Calculated properties

Crystal; Symmetry; Functional; Electron effective mass [m_e]
orthorhombic ordered Ga0.6Al0.4As0.4Sb0.6; #44; WC; 0.04